Simulation summary

| Compound | Case | Method | P-S distance [Å] |
|---|---|---|---|
| gaseous P(SH)⁻ | doublet, anion of: (sulfanyl)phosphorus | ωB97X-D3(BJ) | 2.099 |